DFT results

Ga$_4$GeSb$_2$Te (I$\bar{4}$) by r²SCAN => total magnetic moment per atom 0.00 μB/atom
Al2SeS2 (I41md) by r²SCAN+rVV10 => total magnetic moment per atom 0.00 μB/atom
ScZr$_5$N$_6$ (C2/m) by r²SCAN => total magnetic moment per atom 0.00 μB/atom
LiInGe2O6 (Pbca) by r²SCAN+rVV10 => total magnetic moment per atom 0.00 μB/atom
ThSi2-type YSi$_2$ (I4$_1$/amd) by r²SCAN+rVV10 => total magnetic moment per atom 0.00 μB/atom
CaTe2O5 (P21/c) by r²SCAN => total magnetic moment per atom 0.00 μB/atom
FeIr5 (C2/m) by r²SCAN => total magnetic moment per atom 0.00 μB/atom
I-Cu$_2$WSe$_4$ by vdW-DF-cx => total magnetic moment per atom 0.00 μB/atom
PbCd$_2$O$_4$ (Pbam) by r²SCAN => total magnetic moment per atom 0.00 μB/atom
C15 ZrCo2 (Fd-3m) by r²SCAN => total magnetic moment per atom 0.68 μB/atom
NbNiSi (Pnma) by r²SCAN => total magnetic moment per atom 0.00 μB/atom
La$_3$AlC (Pm$\bar{3}$m) by r²SCAN+rVV10 => total magnetic moment per atom 0.00 μB/atom
CdI2-type SiS2 (P-3m1) by vdW-DF3-opt2 => total magnetic moment per atom 0.00 μB/atom
MgInF$_5$ (C2/c) by r²SCAN => total magnetic moment per atom 0.00 μB/atom
ScTa(PO$_4$)$_2$(SO$_4$) (Cc) by r²SCAN => total magnetic moment per atom 0.00 μB/atom
PrRuSn (Pnma) by r²SCAN (remark: 4f moments left out) => total magnetic moment per atom 0.00 μB/atom
ErAgTe2 (P3m1) by r²SCAN+rVV10 (remark: 4f moments left out) => total magnetic moment per atom 0.00 μB/atom
DyAs (Fm$\bar{3}$m) by r²SCAN (remark: 4f moments left out) => total magnetic moment per atom 0.00 μB/atom
Th$_4$GeAs$_3$ (Pm$\bar{3}$m) by r²SCAN+rVV10 => total magnetic moment per atom 0.00 μB/atom
ordered Bi$_2$Te$_{2.5}$S$_{0.5}$ (Cm) by r²SCAN+rVV10 => total magnetic moment per atom 0.00 μB/atom
Bi$_2$FeGaO$_6$ (P1) by r²SCAN+U => total magnetic moment per atom 0.00 μB/atom
SrPd$_2$Ga$_2$ (P4/nmm) by r²SCAN => total magnetic moment per atom 0.00 μB/atom
chalcopyrite ZnSiAs2 (I-42d) by HSE06+D3 => total magnetic moment per atom 0.00 μB/atom
Pb$_2$ZrTiO$_6$ (R3) by r²SCAN => total magnetic moment per atom 0.00 μB/atom
MgAl$_2$S$_4$ (R$\bar{3}$m) by r²SCAN+rVV10 => total magnetic moment per atom 0.00 μB/atom
MgIn$_2$N$_2$ (R$\bar{3}$m) by r²SCAN+rVV10 => total magnetic moment per atom 0.00 μB/atom
Bi$_8$Te$_7$ (P$\bar{3}$m1) by r²SCAN+rVV10 => total magnetic moment per atom 0.00 μB/atom
Sc$_2$SO$_6$ (P2$_1$2$_1$2$_1$) by r²SCAN => total magnetic moment per atom 0.00 μB/atom
Li$_2$SrAl$_2$Ge$_2$ (R$\bar{3}$m) by r²SCAN => total magnetic moment per atom 0.00 μB/atom
Fe$_9$Ti$_7$O$_{24}$ (P1) by r²SCAN+U (remark: the magnetic order is undecided) => total magnetic moment per atom 0.70 μB/atom
Pd$_3$Se$_4$ (R$\bar{3}$m) by optB86b-vdW => total magnetic moment per atom 0.00 μB/atom
Pd$_7$Zn (Fm$\bar{3}$m) by r²SCAN (remark: the magnetic order is undecided) => total magnetic moment per atom 0.14 μB/atom